crystal & space group & functional & remark & highest-frequency Γ mode without LO–TO splitting [cm-1] \\
\hline
rhombohedral LaCu₃Te₃ & R-3, no. 148 & r2SCAN+rVV10 & without LO-TO splitting & 177 \\